## clean Mo(110), MoO2Cl2 adsorbed on a full inhibitor layer of methanesulfonic acid (bound by MeSO3H → CH3SO3* + ½ H2; 5.9 per nm²), less one molecule per cell,, 1.54 nm² supercell
r2SCAN+rVV10 results
remark: the reference layer relaxed to a lower form
shortest distance from the molecule's Mo to an inhibitor's O: 2.39 Å
height of the precursor's Mo above the undisturbed layer's top heavy atom: 2.0 Å
net Bader charge of the adsorbed molecule: -0.60 e

## a-Ga-Zn-O (cation ratio Ga:Zn = 2:1), Ga atom (bonded to 4 O; 2.64 Å from the defect) at interstitial H (charge +1; as a hydroxyl; nearest metals Ga at 2.2 Å, Ga at 2.3 Å, Ga at 2.6 Å, Ga at 2.8 Å and Ga at 3.4 Å)
DFT (r2SCAN) results
remark: not checked against measurements; a learned potential made the glass; without the cell's charged background, about 0.2 eV higher per unit of positive charge; with the core hole its sign may differ
initial-state Ga 1s binding-energy shift (relative to its element's mean in the defect-free film): -0.36 eV
initial-state Ga 1s binding-energy shift (relative to the same atom without the defect): -0.01 eV

## clean Si(001)-2×1, with its top two layers of Ge, reaction SiH2Cl2(g) → SiHCl2* + H* (dissociative adsorption) at the two atoms of one dimer (bare Ge and bare Ge), 2.36 nm² cell
transition-state theory on rev-vdW-DF2//r2SCAN+rVV10 results
remark: r2SCAN+rVV10 missed its lab check on barriers
log10 of the rate constant of crossing the barrier in s⁻¹ (from the adsorbed state, 800 °C): 8.5
log10 of the rate constant of crossing the barrier in s⁻¹ (from the adsorbed state, 1000 °C): 9.0

## single silicon atom substituted into the platinum lattice 2.3 Å beneath the (111) face
RPBE on rescaled rev-vdW-DF2 geometries results
remark: the same calculation in rev-vdW-DF2 missed its lab check on pure metals
substitution energy (Si taken from solid Si, Pt returned to solid Pt): -1.53 eV
segregation energy (from the like site 4.6 Å deep, negative if this site is favored): -0.19 eV

## bare C54-TiSi2(001), surface Ti atom (bonded to 8 Si, and to Cl of the adsorbate; level with the adsorbate-free surface's top heavy atom) beside intact adsorbed SiMe3Cl, coverage 0.64 per nm²
PBEsol ΔSCF on r2SCAN+rVV10 geometries results
remark: its lab check passed, but had no case like this; the thin slab distorts; the surface is metastable, as it has a lower form; at best metastable, as a reacted form is lower
core-level Ti 2p3/2 binding-energy shift (relative to the substrate's own line): 0.52 eV

## amorphous TiO2 surface with an OH density of 4.1 nm⁻², reaction O-H* + MoO2Cl2 → O-MoO2Cl* + HCl at a full inhibitor layer of trimethoxy(propyl)silane (bound by Si(nPr)(OMe)3 + H* → SiC5H13O2* + CH4O; 2.0 per nm²), 1.46 nm² supercell
r2SCAN+rVV10 results
remark: not checked against measurements; one patch of a glass that a learned potential made
reaction energy (from the separated reactants to the separated products): -0.27 eV

## transition state in the aqueous oxidation of the Si-H bond of SiH(SiH3)2-H (a cluster model of silicon) by H2O2 with HF, 3 further explicit waters, etchant at 1 mol/L, its parts already together, one-step oxidation; at this point: Si-O forms, H-O forms, Si-H breaks, O-O breaks and 2 H transfers
B3LYP-D4/C-PCM results
Si-H distance (bond to the leaving group): 1.602 Å
magnitude of the imaginary frequency: 841 cm-1
Si-O distance (forming bond): 2.887 Å
angle between the forming bond and the bond to the leaving group: 10 degrees

## amorphous In-Ga-Zn-O (In:Ga:Zn = 1:3:6), Zn atom (neighbours O at 1.95, 1.96, 1.96 and 2.13 Å; nearest metal Ga at 2.88 Å; 3.63 Å from the defect) at an O vacancy (charge +1; the missing O was bonded to 1 In, 2 Ga and 1 Zn; nearest metals Ga at 1.7 Å, Zn at 1.9 Å, In at 2.5 Å, Ga at 2.7 Å and Ga at 3.0 Å)
LAK on r2SCAN geometries results
remark: a learned potential made the glass; it may ionize in a larger cell; this form is never the stable one in HSE06
net s spin on the atom (in its PAW sphere): 0.007 electrons
net p spin on the atom (in its PAW sphere): 0.003 electrons
net d spin on the atom (in its PAW sphere): 0.001 electrons

## β-TiCu3, at the r2SCAN equilibrium geometry, lattice constants ordered a < c < b
DFT (PBEsol) results
ballistic conductance per area (across the (001) plane): 0.489 ×10¹⁵ S/m²
ballistic conductance per area (across the (100) plane): 0.552 ×10¹⁵ S/m²
ballistic conductance per area (across the (010) plane): 0.875 ×10¹⁵ S/m²
ballistic conductance per area (across the (110) plane): 0.667 ×10¹⁵ S/m²
ballistic conductance per area (across the (101) plane): 0.546 ×10¹⁵ S/m²
ballistic conductance per area (across the (011) plane): 0.682 ×10¹⁵ S/m²

## α-cristobalite SiO2(101) with 4.9 single silanols per nm², band of the C-C stretch of CH2 bonded to C and Si (mixed with the C-C stretch of CH3 bonded to C; skeletal bend at Si bonded to C and three O; the higher in wavenumber of 2 such; one mode per cell) at the reacting site after the step O-H* + Si(nPr)(OMe)3 → O-Si(nPr)(OMe)2* + MeOH, 1.6 nm² cell
r2SCAN+rVV10 results
remark: such values missed their lab check in r2SCAN+rVV10; the product may have lower forms
harmonic wavenumber: 1075 cm-1

## gas-phase electron-impact dissociative ionization Mo(CO)(PH3) + e⁻ → CO⁺ + Mo(PH3) + 2e⁻
ωB97M-V//ωB97X-D3(BJ) results
remark: not checked against measurements; a ground state's spin is unsure; a species has a lower, rearranged form; the neutral has a lower form
thermochemical threshold energy at 0 K: 15.39 eV

## the gas-phase reaction WOF4 + H2 → W(O)HF3 + HF
ωB97M(2)//PBE0-D3(BJ) results
remark: not checked against measurements
activation enthalpy at 298 K (one step, from separated reactants): 160.5 kJ/mol

## the gas-phase dissociative electron attachment e⁻ + CF3CH2CHF2 → CHF2CHCF3⁻ + H, parent molecule: 1,1,1,3,3-pentafluoropropane
PBE0-D3(BJ)//ωB97X-D3(BJ) results
remark: not checked against measurements
thermochemical threshold energy at 0 K: 2.00 eV

## S substituting for Ti at the coincidence interface of C54 TiSi2(001) with Ru(0001), 1 solute atom per 0.79 nm², 1:3 surface cell match, 29.9° rotation, Ru strained by 2% and 1.4%, a < b < c setting
DFT (PBEsol) results
remark: the same calculation in r2SCAN missed its lab check; an idealized interface, with no sites tried inside the Ru; the conductor would break within itself first
Rice-Wang change in the work of separation per solute atom (negative if embrittling) (solute on the Ru fracture surface): -3.94 eV

## free-standing (-101) slab of monoclinic (P21/c) ZrO2 with 3 cation layers, unpassivated
r2SCAN on r2SCAN+rVV10 geometries results
remark: not checked against measurements; the film left that phase as it relaxed, and what it became depends on the search
excess energy per surface area (mean of both faces, relative to the crystal): 1.293 J/m²
energy relative to the bulk monoclinic (P21/c) phase: 951.8 meV per cation
magnitude of the difference between its faces' vacuum levels: 0.00 eV

## N (interstitial) at the CoSi2(111)∥Ru(0001) coincidence interface (CoSi2 termination: Si), 0.86 nm² of interface per solute atom, supercell with 7:13 surface cells, rotation angle 5.2°, in-plane strains in Ru of 2% and 2%
RPBE results
remark: the same calculation in r2SCAN missed its lab check; an idealized interface, with no sites tried inside the Ru; the conductor would break within itself first
Rice-Wang change in the work of separation per solute atom (negative if embrittling) (solute on the Ru fracture surface): -2.07 eV